At the PBEsol level, Ca9Nb7O24 [R-3] shows a net magnetic moment of 0.00 μB per atom.
At the r2SCAN+U level, Mn2HfF12 [R-3] (remark: the magnetic order is undecided) shows a net magnetic moment of 0.40 μB per atom.
At the r2SCAN level, Ta2VN5 [Cmc2_1] shows a net magnetic moment of 0.00 μB per atom.
At the r2SCAN level, MnFeB [C2/c] shows a net magnetic moment of 0.00 μB per atom.
According to r2SCAN, BaCr2Te4 [P2_1/m] (remark: the magnetic order is undecided) has a net magnetic moment of 0.86 μB per atom.
According to r2SCAN+rVV10, BaTi(BO3)2 [R-3m] has a net magnetic moment of 0.00 μB per atom.
According to r2SCAN, CuSiO [P222_1] has a net magnetic moment of 0.00 μB per atom.
At the r2SCAN level, Hf5C2 [Cm] shows a net magnetic moment of 0.00 μB per atom.
According to r2SCAN+rVV10, FeScAlCrTe6 [P-1] has a net magnetic moment of 0.00 μB per atom.
At the r2SCAN level, CuGaO3 [R-3] shows a net magnetic moment of 0.00 μB per atom.
At the r2SCAN level, Ni5B3 [P4/ncc] shows a net magnetic moment of 0.00 μB per atom.
According to r2SCAN+U, Cu2TiO4 [Imma] has a net magnetic moment of 0.29 μB per atom.
According to r2SCAN+rVV10, CuTaF8 [C2/m] has a net magnetic moment of 0.00 μB per atom.
At the r2SCAN+rVV10 level, (BF3)(PF3) [P2_1/m] shows a net magnetic moment of 0.00 μB per atom.
According to PBEsol, Ti2Mn3Si [P63/mmc] has a net magnetic moment of 0.00 μB per atom.
According to r2SCAN, HfPt4Al [I4/mmm] has a net magnetic moment of 0.00 μB per atom.
At the HSE06 level, NaYbScS3 [C2/m] shows a net magnetic moment of 0.00 μB per atom.
According to r2SCAN+U, Co3AuO6 [P6_3/mmc] has a net magnetic moment of 0.00 μB per atom.
According to r2SCAN, Cu4WO5 [P4_2/mcm] has a net magnetic moment of 0.00 μB per atom.
According to r2SCAN, Ti3Nb2Mn5 [R-3m] has a net magnetic moment of 0.20 μB per atom.
At the r2SCAN level, W3Ru3Cd [Pbcm] shows a net magnetic moment of 0.00 μB per atom.
According to r2SCAN+U, Sr3Cr2O6 [I4/mmm] (remark: the magnetic order is undecided) has a net magnetic moment of 0.00 μB per atom.
At the r2SCAN+rVV10 level, Nb2OTe2 [I4/mmm] shows a net magnetic moment of 0.00 μB per atom.
At the r2SCAN level, W2NiC2 [P6_3/mmc] shows a net magnetic moment of 0.00 μB per atom.
According to HSEsol, NaMgSb [P4/nmm] has a net magnetic moment of 0.00 μB per atom.
At the r2SCAN level, Sr2YBiSe5 [Cmc2_1] shows a net magnetic moment of 0.00 μB per atom.
According to r2SCAN, Y3Fe2Co4Si6 [C2/m] has a net magnetic moment of 0.00 μB per atom.
At the r2SCAN+rVV10 level, Zn3Sb2As4 [P2_1/c] shows a net magnetic moment of 0.00 μB per atom.
At the r2SCAN level, ZrB3 [Pmma] shows a net magnetic moment of 0.00 μB per atom.
At the r2SCAN+rVV10 level, In2MoO6 [Pbcn] shows a net magnetic moment of 0.00 μB per atom.
At the r2SCAN level, Sc2ZrTaN5 [C2/m] shows a net magnetic moment of 0.00 μB per atom.
According to r2SCAN, YScO2(O2) [Imma] has a net magnetic moment of 0.00 μB per atom.